Simulation summary

removal of one hydrogen atom from an isolated (CF3)2CHOH molecule to leave (CF3)2COH, parent molecule: hexafluoroisopropanol | B2GP-PLYP-D3(BJ)//ωB97X-D3(BJ) (remark: not checked against measurements) | bond dissociation energy at 0 K: 3.99 eV
the gas-phase dissociation TiCl(OH) → Ti(OH) + Cl | CCSD(T)//ωB97X-D3(BJ) (remark: not checked against measurements; a ground state's spin is unsure) | bond dissociation energy at 0 K: 5.35 eV
gas-phase dissociation SnH3(OiPr) → SnH2(OiPr) + H | PBE0-D3(BJ)//ωB97X-D3(BJ) (remark: not checked against measurements) | bond dissociation energy at 0 K: 2.99 eV
gas-phase dissociation Ni(dmamp)2 → Ni(dmamp) + dmamp, dmamp: 1-dimethylamino-2-methyl-2-propoxo | B2GP-PLYP-D3(BJ)//ωB97X-D3(BJ) (remark: not checked against measurements; the double hybrid and the other functionals disagree; spin-contaminated; an electronic state is unsure) | bond dissociation energy at 0 K: 5.42 eV
Pt(CO) + CO dissociation channel of the isolated Pt(CO)2 molecule | PBE0-D3(BJ)//ωB97X-D3(BJ) (remark: not checked against measurements) | bond dissociation energy at 0 K: 2.19 eV
the gas-phase dissociation n-C5H12 → CH3CH2CH2CH2CH2 + H, parent molecule: pentane | B2GP-PLYP-D3(BJ)//ωB97X-D3(BJ) (remark: not checked against measurements) | bond dissociation energy at 0 K: 4.22 eV
Ni(N2) + CO dissociation channel of the isolated Ni(CO)(N2) molecule | ωB97M-V//ωB97X-D3(BJ) (remark: not checked against measurements) | bond dissociation energy at 0 K: 2.08 eV
gas-phase dissociation SnMe3(SiH3) → SnMe3 + SiH3 | ωB97M-V//ωB97X-D3(BJ) (remark: not checked against measurements) | bond dissociation energy at 0 K: 2.89 eV
removal of one bromine atom from an isolated HfCl2Br molecule to leave HfCl2 | CCSD(T)//ωB97X-D3(BJ) (remark: not checked against measurements; spin-contaminated) | bond dissociation energy at 0 K: 4.41 eV
Rh(NO) + CO dissociation channel of the isolated Rh(CO)(NO) molecule | ωB97M-V//ωB97X-D3(BJ) (remark: not checked against measurements) | bond dissociation energy at 0 K: 1.66 eV
gas-phase dissociation BH2(NMe3) → BH(NMe3) + H | B2GP-PLYP-D3(BJ)//ωB97X-D3(BJ) (remark: not checked against measurements; a ground state's spin is unsure) | bond dissociation energy at 0 K: 4.15 eV
gas-phase dissociation GaMe2(CH2tBu) → GaMe2 + CH2tBu | ωB97M-V//ωB97X-D3(BJ) (remark: not checked against measurements) | bond dissociation energy at 0 K: 3.13 eV